Computed values

When CuRuTi4 [P4/mmm, #123] is calculated with r2SCAN meta-GGA (remark: metallic, and in good metals electrons carry most of the heat), the κ_el at 300 K from the Wiedemann–Franz relation is 32 W m-1 K-1, the K/μ is 2.04, the longitudinal wave speed c_L is 6.21 km/s, the shear sound velocity is 3.38 km/s, the Debye velocity is 3.77 km/s, the Debye temperature is 453 K and the minimal lattice thermal conductivity (k_min) is 1.2 W m-1 K-1.
When Co3Cu2Ho [P6/mmm, #191] is calculated with r2SCAN meta-GGA (remark: metallic, and in good metals electrons carry most of the heat), the carrier thermal conductivity LσT at 300 K calculated with PBEsol is 24 W m-1 K-1, the K/μ is 2.25, the longitudinal wave speed c_L is 4.73 km/s, the shear sound velocity is 2.50 km/s, the Debye velocity is 2.79 km/s, the Debye temperature is 346 K and the minimal lattice thermal conductivity (k_min) is 0.94 W m-1 K-1.
When Ba5Ga5Sn [P-6m2] is calculated with r2SCAN meta-GGA (remark: metallic, and in good metals electrons carry most of the heat), the electronic thermal conductivity at 300 K from the Wiedemann–Franz law (PBEsol+SOC) is 7.8 W m-1 K-1, the K/μ is 1.59, the longitudinal wave speed c_L is 3.20 km/s, the shear sound velocity is 1.87 km/s, the Debye velocity is 2.08 km/s, the Debye temperature is 196 K and the minimal lattice thermal conductivity (k_min) is 0.39 W m-1 K-1.
We ran r2SCAN meta-GGA on SrZn2 [Imma, #74] (remark: metallic, and in good metals electrons carry most of the heat) and found that its κ_el at 300 K from the Wiedemann–Franz relation is 16 W m-1 K-1, its K/μ is 2.50, its longitudinal wave speed c_L is 3.43 km/s, its shear sound velocity is 1.75 km/s, its Debye velocity is 1.96 km/s, its Debye temperature is 205 K and its minimal lattice thermal conductivity (k_min) is 0.47 W m-1 K-1.
When YPt2B [P6222] is calculated with r2SCAN meta-GGA (remark: metallic, and in good metals electrons carry most of the heat), the κ_el at 300 K from the Wiedemann–Franz relation is 11 W m-1 K-1, the K/μ is 3.12, the longitudinal wave speed c_L is 4.42 km/s, the shear sound velocity is 2.09 km/s, the Debye velocity is 2.36 km/s, the Debye temperature is 277 K and the minimal lattice thermal conductivity (k_min) is 0.75 W m-1 K-1.
When AuBaGa3 [I4mm, #107] is calculated with r2SCAN meta-GGA (remark: metallic, and in good metals electrons carry most of the heat), the κ_el at 300 K from the Wiedemann–Franz relation is 32 W m-1 K-1, the K/μ is 1.97, the longitudinal wave speed c_L is 3.62 km/s, the shear sound velocity is 1.99 km/s, the Debye velocity is 2.22 km/s, the Debye temperature is 234 K and the minimal lattice thermal conductivity (k_min) is 0.53 W m-1 K-1.
We ran r2SCAN meta-GGA on S2Sc4SeSi [P2/m, #10] (remark: metallic, and in good metals electrons carry most of the heat) and found that its κ_el at 300 K from the Wiedemann–Franz relation is 32 W m-1 K-1, its K/μ is 1.49, its longitudinal wave speed c_L is 6.74 km/s, its shear sound velocity is 4.01 km/s, its Debye velocity is 4.44 km/s, its Debye temperature is 494 K and its minimal lattice thermal conductivity (k_min) is 1.1 W m-1 K-1.
We ran r2SCAN meta-GGA on Mo2GeB [P63/mmc] (remark: metallic, and in good metals electrons carry most of the heat) and found that its κ_el at 300 K from the Wiedemann–Franz relation is 24 W m-1 K-1, its K/μ is 2.07, its longitudinal wave speed c_L is 6.58 km/s, its shear sound velocity is 3.56 km/s, its Debye velocity is 3.98 km/s, its Debye temperature is 497 K and its minimal lattice thermal conductivity (k_min) is 1.3 W m-1 K-1.